First-principles data

Formula & Symmetry & Case & Theory & Remark & Result \\
\hline
monoclinic HfO2 & - & carbon incorporated on the oxygen sublattice adjacent to silicon incorporated on the hafnium sublattice, 4-coordinate O site, mean O–Hf bond length 2.20 Å, spin-only moments 1 μB (charge -1) and 0 μB (charge -2) & DD-r2SCAN & one charge is never the lowest (negative U); the host also self-traps holes; such barriers missed their lab check, and real ones can be far lower & Marcus capture barrier (hole capture at charge -2) 1.79 eV \\
wurtzite AlN & P63mc & Pt on Al's site, net spin 3 μB at charge 0 and 2 μB at charge -1 & r²SCAN & such barriers missed their lab check, and real ones can be far lower & Marcus capture barrier (electron capture at charge 0) 1.46 eV; classical capture barrier from the configuration-coordinate curves (hole capture at charge -1) 1.35 eV; Marcus capture barrier (hole capture at charge -1) 1.24 eV \\
beta-Si3N4 & P6_3/m & hydrogen in an interstitial position adjacent to hydrogen in an interstitial position, net magnetization 1 μB (q = -1), 0 μB (q = -2), metastable geometry for q = -1 & HISS & one charge is never the lowest (negative U); the pair isn't bound at some charges; other motions may carry the capture; the carrier moves to other atoms on the way, and a lower barrier may exist; such barriers missed their lab check, and real ones can be far lower & Marcus capture barrier (hole capture at charge -2) 0.31 eV \\
cubic Sc2O3 & - & vacant scandium site, 6-fold O-coordinated Sc site, mean distance 2.12 Å, total magnetic moment 0 μB for q = -1 and 1 μB for q = -2, metastable configuration for q = -2 & HISS & one charge is never the lowest (negative U); a lower electronic state was found; the carrier changes its orbital on the way; one vibration describes it poorly; such barriers missed their lab check, and real ones can be far lower & Marcus capture barrier (electron capture at charge -1) 0.00 eV; classical capture barrier from the configuration-coordinate curves (hole capture at charge -2) 0.53 eV; Marcus capture barrier (hole capture at charge -2) 0.13 eV \\
c-In2O3 & - & indium–oxygen divacancy, 6-coordinate In site, mean In–O bond length 2.19 Å, spin-only moments 1 μB (charge 0) and 0 μB (charge -1) & HISS & one charge is never the lowest (negative U); the host also self-traps holes; such barriers missed their lab check, and real ones can be far lower & Marcus capture barrier (hole capture at charge -1) 0.08 eV \\
C-type Y2O3 & - & copper incorporated on the yttrium sublattice, 6-fold O-coordinated Y site, mean distance 2.28 Å, total magnetic moment 2 μB for q = 0 and 1 μB for q = -1, metastable configuration for q = 0 & DD-r2SCAN & the host also self-traps holes; such barriers missed their lab check, and real ones can be far lower & Marcus capture barrier (hole capture at charge -1) 0.09 eV \\
α-quartz SiO2 & P3_221 & sulfur incorporated on the oxygen sublattice adjacent to tin incorporated on the silicon sublattice, net magnetization 0 μB (q = +2), 1 μB (q = +1), metastable geometry for q = +2 & HISS & it has rearranged away from the named sites; one charge is never the lowest (negative U); a lower electronic state was found; one vibration describes it poorly; the carrier changes its orbital on the way; such barriers missed their lab check, and real ones can be far lower & Marcus capture barrier (electron capture at charge +2) 1.55 eV; classical capture barrier from the configuration-coordinate curves (hole capture at charge +1) 1.16 eV; Marcus capture barrier (hole capture at charge +1) 0.40 eV \\
α-GaN & - & tin incorporated on the gallium sublattice adjacent to hydrogen in an interstitial position, net magnetization 1 μB (q = +1), 0 μB (q = 0), metastable geometry for q = 0 & r²SCAN & one charge is never the lowest (negative U); such barriers missed their lab check, and real ones can be far lower & Marcus capture barrier (electron capture at charge +1) 0.00 eV; classical capture barrier from the configuration-coordinate curves (hole capture at charge 0) 0.30 eV; Marcus capture barrier (hole capture at charge 0) 0.23 eV \\
α-Al2O3 & R-3c & arsenic incorporated on the oxygen sublattice, net magnetization 0 μB (q = +3), 1 μB (q = +2), metastable geometry for q = +2 & DD-r2SCAN & it has rearranged away from the named sites; one charge is never the lowest (negative U); such barriers missed their lab check, and real ones can be far lower & Marcus capture barrier (electron capture at charge +3) 0.86 eV; classical capture barrier from the configuration-coordinate curves (hole capture at charge +2) 1.80 eV; Marcus capture barrier (hole capture at charge +2) 1.55 eV \\
hexagonal La2O3 & P-3m1 & vanadium incorporated on the lanthanum sublattice, total magnetization (μB): 1 for q = +1, 2 for q = 0 & r²SCAN & such barriers missed their lab check, and real ones can be far lower & Marcus capture barrier (electron capture at charge +1) 0.04 eV \\
4H-SiC & P6_3mc & titanium incorporated on the silicon sublattice adjacent to a vacant silicon site, on a hexagonal Si lattice site and a quasi-cubic Si lattice site, respectively, total spin moment 3 μB in the -1 charge state and 2 μB in the -2 charge state & HISS & the same atoms are lower as another defect; the spin is unsure; other motions may carry the capture; the carrier moves to other atoms on the way, and a lower barrier may exist; such barriers missed their lab check, and real ones can be far lower & Marcus capture barrier (electron capture at charge -1) 0.33 eV \\
zinc-blende SiGe & F-43m & vacancy of Ge next to a vacancy of Ge, an ordered alloy, net spin 0 μB at charge 0 and 1 μB at charge -1 & HISS & the same atoms are lower as another defect; the spin is unsure; may be a broken-symmetry spin state; other motions may carry the capture; such barriers missed their lab check, and real ones can be far lower & Marcus capture barrier (electron capture at charge 0) 0.19 eV \\
diamond cubic Si & - & germanium on a lattice site adjacent to selenium on a lattice site, total magnetization (μB): 0 for q = +2, 1 for q = +1 & r²SCAN & such barriers missed their lab check, and real ones can be far lower & Marcus capture barrier (electron capture at charge +2) 2.50 eV; classical capture barrier from the configuration-coordinate curves (hole capture at charge +1) 0.43 eV; Marcus capture barrier (hole capture at charge +1) 0.43 eV \\
rutile TiO2 & P4_2/mnm & platinum incorporated on the titanium sublattice, total magnetization (μB): 2 for q = +2, 1 for q = +1 & DD-r2SCAN & the spin is unsure; depends on the cell's size; such barriers missed their lab check, and real ones can be far lower & Marcus capture barrier (electron capture at charge +2) 1.39 eV \\
rutile SnO2 & P4_2/mnm & phosphorus incorporated on the oxygen sublattice, net magnetization 0 μB (q = +7), 1 μB (q = +6), metastable geometry for q = +6 & r²SCAN & it has rearranged away from the named sites; one charge is never the lowest (negative U); an unsure charge correction; from an extrapolated curve; such barriers missed their lab check, and real ones can be far lower & Marcus capture barrier (electron capture at charge +7) 0.19 eV; Marcus capture barrier (hole capture at charge +6) 0.04 eV \\
tetragonal SrTiO3 & I4/mcm & silver incorporated on the titanium sublattice, total magnetization (μB): 0 for q = +1, 1 for q = 0 & HSE06 & the same atoms are lower as another defect; one charge is never the lowest (negative U); the carrier changes its orbital on the way; depends on the cell's size; may include a distortion of the host itself; such barriers missed their lab check, and real ones can be far lower & Marcus capture barrier (electron capture at charge +1) 0.41 eV; classical capture barrier from the configuration-coordinate curves (hole capture at charge 0) 0.00 eV; Marcus capture barrier (hole capture at charge 0) 0.00 eV \\
MgO & Fm-3m & Re on Mg's site, net spin 3 μB at charge +2 and 2 μB at charge +1 & HSE06 & such barriers missed their lab check, and real ones can be far lower & Marcus capture barrier (electron capture at charge +2) 0.59 eV; classical capture barrier from the configuration-coordinate curves (hole capture at charge +1) 1.28 eV; Marcus capture barrier (hole capture at charge +1) 1.21 eV \\
wurtzite ZnO & - & nitrogen incorporated on the oxygen sublattice adjacent to hydrogen in an interstitial position, net magnetization 1 μB (q = +1), 0 μB (q = 0), metastable geometry for q = 0 & HSE06 & the carrier changes its orbital on the way; one vibration describes it poorly; from an extrapolated curve; such barriers missed their lab check, and real ones can be far lower & Marcus capture barrier (electron capture at charge +1) 0.45 eV; classical capture barrier from the configuration-coordinate curves (hole capture at charge 0) 0.04 eV; Marcus capture barrier (hole capture at charge 0) 0.05 eV \\
zinc blende GaP & - & rhodium incorporated on the gallium sublattice, total magnetization (μB): 1 for q = +1, 0 for q = 0 & r²SCAN & the spin is unsure; a lower electronic state was found; other motions may carry the capture; the carrier changes its orbital on the way; such barriers missed their lab check, and real ones can be far lower & Marcus capture barrier (electron capture at charge +1) 1.52 eV \\
InGaZnO4 & P2/m & gallium-on-zinc antisite defect adjacent to tungsten incorporated on the indium sublattice, ordered cation arrangement, at the In site with 6 O nearest neighbours, mean distance 2.19 Å, net magnetization 1 μB in charge state +3 and 2 μB in charge state +2 & DD-r2SCAN & the pair isn't bound at some charges; the carrier changes its orbital on the way; such barriers missed their lab check, and real ones can be far lower & Marcus capture barrier (electron capture at charge +3) 0.01 eV; Marcus capture barrier (hole capture at charge +2) 0.74 eV \\
cubic diamond (C) & - & aluminum–vacancy pair, total magnetization (μB): 1 for q = 0, 2 for q = -1 & DD-r2SCAN & such barriers missed their lab check, and real ones can be far lower & Marcus capture barrier (hole capture at charge -1) 1.98 eV \\
Si2N2O & Cmc21 & P on Si's site, net spin 1 μB at charge 0 and 0 μB at charge -1 & HSE06 & one charge is never the lowest (negative U); it has rearranged away from the named sites; other motions may carry the capture; the carrier moves to other atoms on the way, and a lower barrier may exist; one vibration describes it poorly; such barriers missed their lab check, and real ones can be far lower & Marcus capture barrier (hole capture at charge -1) 0.21 eV \\
zinc blende GaAs & - & beryllium incorporated on the gallium sublattice adjacent to a vacant arsenic site, net magnetization 0 μB (q = 0), 1 μB (q = -1), metastable geometry for q = 0 & HSE06 & one charge is never the lowest (negative U); other motions may carry the capture; one vibration describes it poorly; such barriers missed their lab check, and real ones can be far lower & Marcus capture barrier (hole capture at charge -1) 0.26 eV \\
monoclinic Ga2O3 & - & sodium incorporated on the gallium sublattice, 6-coordinate Ga site, mean Ga–O bond length 2.00 Å, spin-only moments 0 μB (charge 0) and 1 μB (charge -1) & DD-r2SCAN & a lower electronic state was found; one vibration describes it poorly; the host also self-traps holes; from an extrapolated curve; such barriers missed their lab check, and real ones can be far lower & Marcus capture barrier (hole capture at charge -1) 0.28 eV \\